Compound; Symmetry; System; Theory; Remark; Result
hexagonal La2O3; P-3m1; Ge on La's site next to Y on La's site, charge +1, atom: O with 1 Ge at 1.81 Å, 1 Y at 2.28 Å and 2 La at 2.48 to 2.49 Å, 1.8 Å from the defect; PBEsol ΔSCF on r²SCAN geometries; such values missed their lab check; "oxygen 1s core-electron binding energy minus its value at the same site in the defect-free lattice 1.24 eV; O 1s BE shift referenced to the mean over O sites in the pristine host 1.37 eV"
amorphous indium gallium oxide with an atomic In:Ga ratio of 1:1; -; "H atom (neighbours Ga at 1.66 Å (which has 4 O), In at 2.28 Å (5 O); nearest O at 2.55 and 2.75 Å) at an O vacancy holding one H (charge +1; as H on metal; the missing O was bonded to 2 In and 1 Ga; nearest metals Ga at 1.7 Å, In at 2.2 Å, In at 2.3 Å, In at 3.6 Å and In at 3.7 Å)"; LAK on r²SCAN geometries; "such values missed their lab check, which had only other elements; a learned potential made the glass"; "nuclear quadrupole coupling constant C_Q of ²H 0.056 MHz; quadrupolar asymmetry 0.16"
SiHI₂ on Co/Si-terminated CoSi(100) with preadsorbed acac (2.6 nm⁻²); -; 1.56 nm² cell, acac: acetylacetonate; rev-vdW-DF2; -; "adsorbate net charge from Bader charge analysis -0.17 e; ΔΦ_ads 0.45 eV; wavenumber of the stiffest harmonic adsorbate mode 2133 1/cm"
single Pd adatom on bare CoSi2(111), ending in a Si-Co-Si trilayer; -; -; RPBE; the same calculation in r2SCAN+rVV10 missed its lab check on barriers; E_a for hopping along the fast-diffusion direction 0.897 eV